{"formula": "Ce-substituted rutile GeO2 (P42/mnm) ([Ce] = 1.5×10²¹ cm⁻³, 4.17% of Ge sites)", "case": "supercell with periodic neutral dopants, lattice constants from r2SCAN for the undoped host, mmm site, no spin-orbit", "xc": "TASK on r2SCAN geometries", "remark": "not checked against measurements; another form is close in energy, and other methods may prefer it", "theoretical mean energy of the Ce f level in the gap (above the valence band edge) [eV]": 3.08, "theoretical bottom of the Ce f level in the gap (above the valence band edge) [eV]": 2.87, "theoretical top of the Ce f level in the gap (above the valence band edge) [eV]": 3.22, "filling of the Ce f level in the gap [%]": 0.0, "share on Ce of the Ce f level in the gap [%]": 98}